{"compound": "triclinic ZnCdSnGeAs4", "space_group": "#1", "method": "r2SCAN", "mean Sn–neighbor distance (4 nearest neighbors) [angstrom]": 2.617}
{"compound": "Sr4NbSb3O14", "space_group": "Cm", "method": "r2SCAN", "mean Nb–neighbor distance (6 nearest neighbors) [angstrom]": 1.997, "mean Sb–neighbor distance (6 nearest neighbors) [angstrom]": 1.996}
{"compound": "tetragonal Nb3MoRu2(110) slab", "space_group": "#123", "system": "4.5 Å film", "method": "PBEsol", "workfunction [eV]": 4.43}
{"compound": "cubic FeW3", "space_group": "#225", "method": "EAM (force field)", "volume [Å³ per atom]": 14.9}
{"compound": "tetragonal TlAlPo2", "space_group": "#140", "method": "LDA", "volume [Å³ per atom]": 31.1}
{"compound": "orthorhombic LuPd2Si", "space_group": "#62", "system": "Bi replacing Si, 1 in 8", "method": "r2SCAN", "lattice parameter along the a axis [angstrom]": 7.225, "lattice parameter b [angstrom]": 7.006, "cell length c [angstrom]": 5.512, "average bond length at the dopant site (6 nearest neighbors) [angstrom]": 2.719, "volume change per atom [%]": 3.325}
{"compound": "orthorhombic ScZr2Al3", "space_group": "#74", "method": "r2SCAN", "calculated E_g [eV]": 0.00}
{"compound": "monoclinic BaPdIn(001) slab", "space_group": "#12", "system": "11.4 Å film", "method": "PBEsol", "D(E) averaged from about 0.2 eV below to about 0.2 eV above E_F [states/eV per atom]": 0.610}
{"compound": "tetragonal TaTi4C5", "space_group": "#87", "system": "neutral vacancy on the C sublattice (next to 1 Ta and 5 Ti), 30-atom cell, from the pure elements", "method": "HSE06", "remark": "doubtful: it includes the strain energy of another functional's geometry", "formation energy [eV]": 0.73}
{"compound": "monoclinic Cs2CaCd2S4(010) slab", "space_group": "#12", "system": "8.4 Å film", "method": "PBEsol", "VBM depth below vacuum [eV]": 4.15}
{"compound": "monoclinic Sc6AlN7", "space_group": "#12", "method": "HSE06", "volume [Å³ per atom]": 10.9}
{"compound": "rhombohedral ZrNb2CrC4(11-20) slab", "space_group": "#160", "system": "6.3 Å film", "method": "r2SCAN", "remark": "doubtful", "D(E) averaged from about 0.2 eV below to about 0.2 eV above E_F [states/eV per atom]": 0.333, "spin polarisation near the Fermi level [%]": -20.81, "maximum atom-resolved spin moment [μ_B]": 2.092}